Relaxed structures from a DFT study of CoSn (P6/mmm); CoSn-type structure, in shear on (0001) along [-12-10]

They can include metastable forms, forms that only their symmetry keeps from distorting, and reference structures, such as a clean host or a free molecule. Many lattices were held, and may come from another functional.

The crystal (CoSn), relaxed in r2SCAN with the lattice free:
{"group": "P6/mmm", "cell": {"a": 5.246, "c": 4.181}, "sites": [["Co", "3f", 0, 0.5, 0], ["Sn", "1a", 0, 0, 0], ["Sn", "2d", "1/3", "2/3", 0.5]]}

The crystal (CoSn), relaxed in r2SCAN with its shear strain held at 1.4% and its other strains free:
{"group": "C2/m", "cell": {"a": 5.245, "b": 9.086, "c": 4.182, "beta": 90.8}, "sites": [["Co", "2b", 0, 0.5, 0], ["Co", "4e", 0.25, 0.25, 0], ["Sn", "2a", 0, 0, 0], ["Sn", "4h", 0, 0.3334, 0.5]]}

The crystal (CoSn), relaxed in r2SCAN with its shear strain held at 3.5% and its other strains free:
{"group": "C2/m", "cell": {"a": 5.244, "b": 9.087, "c": 4.188, "beta": 92.0}, "sites": [["Co", "2b", 0, 0.5, 0], ["Co", "4e", 0.25, 0.25, 0], ["Sn", "2a", 0, 0, 0], ["Sn", "4h", 0, 0.3335, 0.5]]}

The crystal (CoSn), relaxed in r2SCAN with its shear strain held at 7% and its other strains free:
{"group": "C2/m", "cell": {"a": 5.238, "b": 9.09, "c": 4.207, "beta": 93.99}, "sites": [["Co", "2b", 0, 0.5, 0], ["Co", "4e", 0.25, 0.25, 0], ["Sn", "2a", 0, 0, 0], ["Sn", "4h", 0, 0.3338, 0.5]]}

The crystal (CoSn), relaxed in r2SCAN with its shear strain held at 10.5% and its other strains free:
{"group": "C2/m", "cell": {"a": 5.229, "b": 9.094, "c": 4.239, "beta": 95.94}, "sites": [["Co", "2b", 0, 0.5, 0], ["Co", "4e", 0.25, 0.25, 0], ["Sn", "2a", 0, 0, 0], ["Sn", "4h", 0, 0.3344, 0.5]]}

The crystal (CoSn), relaxed in r2SCAN with its shear strain held at 14% and its other strains free:
{"group": "C2/m", "cell": {"a": 5.217, "b": 9.098, "c": 4.284, "beta": 97.85}, "sites": [["Co", "2b", 0, 0.5, 0], ["Co", "4e", 0.25, 0.25, 0], ["Sn", "2a", 0, 0, 0], ["Sn", "4h", 0, 0.3352, 0.5]]}

The crystal (CoSn), relaxed in r2SCAN with its shear strain held at 17.5% and its other strains free:
{"group": "C2/m", "cell": {"a": 5.202, "b": 9.098, "c": 4.341, "beta": 99.7}, "sites": [["Co", "2b", 0, 0.5, 0], ["Co", "4e", 0.25, 0.25, 0], ["Sn", "2a", 0, 0, 0], ["Sn", "4h", 0, 0.3359, 0.5]]}

The crystal (CoSn), relaxed in r2SCAN with its shear strain held at 21% and its other strains free:
{"group": "C2/m", "cell": {"a": 5.184, "b": 9.104, "c": 4.404, "beta": 101.5}, "sites": [["Co", "2b", 0, 0.5, 0], ["Co", "4e", 0.25, 0.25, 0], ["Sn", "2a", 0, 0, 0], ["Sn", "4h", 0, 0.3368, 0.5]]}

The crystal (CoSn), relaxed in r2SCAN with its shear strain held at 24.5% and its other strains free:
{"group": "C2/m", "cell": {"a": 5.162, "b": 9.119, "c": 4.473, "beta": 103.24}, "sites": [["Co", "2b", 0, 0.5, 0], ["Co", "4e", 0.25, 0.25, 0], ["Sn", "2a", 0, 0, 0], ["Sn", "4h", 0, 0.3379, 0.5]]}

The crystal (CoSn), relaxed in r2SCAN with its shear strain held at 31.5% and its other strains free:
{"group": "C2/m", "cell": {"a": 5.116, "b": 9.155, "c": 4.628, "beta": 106.53}, "sites": [["Co", "2b", 0, 0.5, 0], ["Co", "4e", 0.25, 0.25, 0], ["Sn", "2a", 0, 0, 0], ["Sn", "4h", 0, 0.3396, 0.5]]}

The crystal (CoSn), relaxed in r2SCAN with its shear strain held at 35% and its other strains free:
{"group": "C2/m", "cell": {"a": 5.101, "b": 9.153, "c": 4.712, "beta": 108.09}, "sites": [["Co", "2b", 0, 0.5, 0], ["Co", "4e", 0.25, 0.25, 0], ["Sn", "2a", 0, 0, 0], ["Sn", "4h", 0, 0.3398, 0.5]]}

The crystal (CoSn), relaxed in r2SCAN with its shear strain held at 28% and its other strains free:
{"group": "C2/m", "cell": {"a": 5.138, "b": 9.139, "c": 4.547, "beta": 104.92}, "sites": [["Co", "2b", 0, 0.5, 0], ["Co", "4e", 0.25, 0.25, 0], ["Sn", "2a", 0, 0, 0], ["Sn", "4h", 0, 0.3389, 0.5]]}

The crystal (CoSn), relaxed in PBEsol with the lattice free:
{"group": "P6/mmm", "cell": {"a": 5.222, "c": 4.167}, "sites": [["Co", "3f", 0, 0.5, 0], ["Sn", "1a", 0, 0, 0], ["Sn", "2d", "1/3", "2/3", 0.5]]}

The crystal (CoSn), relaxed in PBEsol with its shear strain held at 1.4% and its other strains free:
{"group": "C2/m", "cell": {"a": 5.222, "b": 9.045, "c": 4.168, "beta": 90.8}, "sites": [["Co", "2b", 0, 0.5, 0], ["Co", "4e", 0.25, 0.25, 0], ["Sn", "2a", 0, 0, 0], ["Sn", "4h", 0, 0.3334, 0.5]]}

The crystal (CoSn), relaxed in PBEsol with its shear strain held at 3.5% and its other strains free:
{"group": "C2/m", "cell": {"a": 5.22, "b": 9.046, "c": 4.174, "beta": 92.0}, "sites": [["Co", "2b", 0, 0.5, 0], ["Co", "4e", 0.25, 0.25, 0], ["Sn", "2a", 0, 0, 0], ["Sn", "4h", 0, 0.3335, 0.5]]}

The crystal (CoSn), relaxed in PBEsol with its shear strain held at 7% and its other strains free:
{"group": "C2/m", "cell": {"a": 5.213, "b": 9.047, "c": 4.195, "beta": 93.99}, "sites": [["Co", "2b", 0, 0.5, 0], ["Co", "4e", 0.25, 0.25, 0], ["Sn", "2a", 0, 0, 0], ["Sn", "4h", 0, 0.3339, 0.5]]}

The crystal (CoSn), relaxed in PBEsol with its shear strain held at 10.5% and its other strains free:
{"group": "C2/m", "cell": {"a": 5.202, "b": 9.05, "c": 4.229, "beta": 95.94}, "sites": [["Co", "2b", 0, 0.5, 0], ["Co", "4e", 0.25, 0.25, 0], ["Sn", "2a", 0, 0, 0], ["Sn", "4h", 0, 0.3344, 0.5]]}

The crystal (CoSn), relaxed in PBEsol with its shear strain held at 14% and its other strains free:
{"group": "C2/m", "cell": {"a": 5.189, "b": 9.054, "c": 4.273, "beta": 97.85}, "sites": [["Co", "2b", 0, 0.5, 0], ["Co", "4e", 0.25, 0.25, 0], ["Sn", "2a", 0, 0, 0], ["Sn", "4h", 0, 0.3352, 0.5]]}

The crystal (CoSn), relaxed in PBEsol with its shear strain held at 17.5% and its other strains free:
{"group": "C2/m", "cell": {"a": 5.174, "b": 9.059, "c": 4.328, "beta": 99.7}, "sites": [["Co", "2b", 0, 0.5, 0], ["Co", "4e", 0.25, 0.25, 0], ["Sn", "2a", 0, 0, 0], ["Sn", "4h", 0, 0.336, 0.5]]}

The crystal (CoSn), relaxed in PBEsol with its shear strain held at 21% and its other strains free:
{"group": "C2/m", "cell": {"a": 5.158, "b": 9.065, "c": 4.39, "beta": 101.5}, "sites": [["Co", "2b", 0, 0.5, 0], ["Co", "4e", 0.25, 0.25, 0], ["Sn", "2a", 0, 0, 0], ["Sn", "4h", 0, 0.3369, 0.5]]}

The crystal (CoSn), relaxed in PBEsol with its shear strain held at 24.5% and its other strains free:
{"group": "C2/m", "cell": {"a": 5.133, "b": 9.084, "c": 4.458, "beta": 103.24}, "sites": [["Co", "2b", 0, 0.5, 0], ["Co", "4e", 0.25, 0.25, 0], ["Sn", "2a", 0, 0, 0], ["Sn", "4h", 0, 0.3379, 0.5]]}

The crystal (CoSn), relaxed in PBEsol with its shear strain held at 31.5% and its other strains free:
{"group": "C2/m", "cell": {"a": 5.082, "b": 9.127, "c": 4.612, "beta": 106.53}, "sites": [["Co", "2b", 0, 0.5, 0], ["Co", "4e", 0.25, 0.25, 0], ["Sn", "2a", 0, 0, 0], ["Sn", "4h", 0, 0.3398, 0.5]]}

The crystal (CoSn), relaxed in PBEsol with its shear strain held at 35% and its other strains free:
{"group": "C2/m", "cell": {"a": 5.066, "b": 9.129, "c": 4.697, "beta": 108.09}, "sites": [["Co", "2b", 0, 0.5, 0], ["Co", "4e", 0.25, 0.25, 0], ["Sn", "2a", 0, 0, 0], ["Sn", "4h", 0, 0.3401, 0.5]]}

The crystal (CoSn), relaxed in PBEsol with its shear strain held at 28% and its other strains free:
{"group": "C2/m", "cell": {"a": 5.107, "b": 9.107, "c": 4.532, "beta": 104.92}, "sites": [["Co", "2b", 0, 0.5, 0], ["Co", "4e", 0.25, 0.25, 0], ["Sn", "2a", 0, 0, 0], ["Sn", "4h", 0, 0.339, 0.5]]}

The crystal (CoSn), relaxed in RPBE with the lattice free:
{"group": "P6/mmm", "cell": {"a": 5.341, "c": 4.264}, "sites": [["Co", "3f", 0, 0.5, 0], ["Sn", "1a", 0, 0, 0], ["Sn", "2d", "1/3", "2/3", 0.5]]}

The crystal (CoSn), relaxed in RPBE with its shear strain held at 1.4% and its other strains free:
{"group": "C2/m", "cell": {"a": 5.34, "b": 9.25, "c": 4.265, "beta": 90.8}, "sites": [["Co", "2b", 0, 0.5, 0], ["Co", "4e", 0.25, 0.25, 0], ["Sn", "2a", 0, 0, 0], ["Sn", "4h", 0, 0.3334, 0.5]]}

The crystal (CoSn), relaxed in RPBE with its shear strain held at 3.5% and its other strains free:
{"group": "C2/m", "cell": {"a": 5.339, "b": 9.251, "c": 4.272, "beta": 92.0}, "sites": [["Co", "2b", 0, 0.5, 0], ["Co", "4e", 0.25, 0.25, 0], ["Sn", "2a", 0, 0, 0], ["Sn", "4h", 0, 0.3335, 0.5]]}

The crystal (CoSn), relaxed in RPBE with its shear strain held at 7% and its other strains free:
{"group": "C2/m", "cell": {"a": 5.333, "b": 9.252, "c": 4.293, "beta": 93.99}, "sites": [["Co", "2b", 0, 0.5, 0], ["Co", "4e", 0.25, 0.25, 0], ["Sn", "2a", 0, 0, 0], ["Sn", "4h", 0, 0.3338, 0.5]]}

The crystal (CoSn), relaxed in RPBE with its shear strain held at 10.5% and its other strains free:
{"group": "C2/m", "cell": {"a": 5.324, "b": 9.254, "c": 4.327, "beta": 95.94}, "sites": [["Co", "2b", 0, 0.5, 0], ["Co", "4e", 0.25, 0.25, 0], ["Sn", "2a", 0, 0, 0], ["Sn", "4h", 0, 0.3343, 0.5]]}

The crystal (CoSn), relaxed in RPBE with its shear strain held at 14% and its other strains free:
{"group": "C2/m", "cell": {"a": 5.314, "b": 9.258, "c": 4.373, "beta": 97.85}, "sites": [["Co", "2b", 0, 0.5, 0], ["Co", "4e", 0.25, 0.25, 0], ["Sn", "2a", 0, 0, 0], ["Sn", "4h", 0, 0.335, 0.5]]}

The crystal (CoSn), relaxed in RPBE with its shear strain held at 17.5% and its other strains free:
{"group": "C2/m", "cell": {"a": 5.301, "b": 9.261, "c": 4.43, "beta": 99.7}, "sites": [["Co", "2b", 0, 0.5, 0], ["Co", "4e", 0.25, 0.25, 0], ["Sn", "2a", 0, 0, 0], ["Sn", "4h", 0, 0.3357, 0.5]]}

The crystal (CoSn), relaxed in RPBE with its shear strain held at 21% and its other strains free:
{"group": "C2/m", "cell": {"a": 5.285, "b": 9.268, "c": 4.494, "beta": 101.49}, "sites": [["Co", "2b", 0, 0.5, 0], ["Co", "4e", 0.25, 0.25, 0], ["Sn", "2a", 0, 0, 0], ["Sn", "4h", 0, 0.3365, 0.5]]}

The crystal (CoSn), relaxed in RPBE with its shear strain held at 24.5% and its other strains free:
{"group": "C2/m", "cell": {"a": 5.262, "b": 9.286, "c": 4.567, "beta": 103.23}, "sites": [["Co", "2b", 0, 0.5, 0], ["Co", "4e", 0.25, 0.25, 0], ["Sn", "2a", 0, 0, 0], ["Sn", "4h", 0, 0.3375, 0.5]]}

The crystal (CoSn), relaxed in RPBE with its shear strain held at 31.5% and its other strains free:
{"group": "C2/m", "cell": {"a": 5.214, "b": 9.328, "c": 4.726, "beta": 106.51}, "sites": [["Co", "2b", 0, 0.5, 0], ["Co", "4e", 0.25, 0.25, 0], ["Sn", "2a", 0, 0, 0], ["Sn", "4h", 0, 0.3393, 0.5]]}

The crystal (CoSn), relaxed in RPBE with its shear strain held at 35% and its other strains free:
{"group": "C2/m", "cell": {"a": 5.202, "b": 9.322, "c": 4.815, "beta": 108.06}, "sites": [["Co", "2b", 0, 0.5, 0], ["Co", "4e", 0.25, 0.25, 0], ["Sn", "2a", 0, 0, 0], ["Sn", "4h", 0, 0.3393, 0.5]]}

The crystal (CoSn), relaxed in RPBE with its shear strain held at 28% and its other strains free:
{"group": "C2/m", "cell": {"a": 5.237, "b": 9.309, "c": 4.643, "beta": 104.9}, "sites": [["Co", "2b", 0, 0.5, 0], ["Co", "4e", 0.25, 0.25, 0], ["Sn", "2a", 0, 0, 0], ["Sn", "4h", 0, 0.3385, 0.5]]}
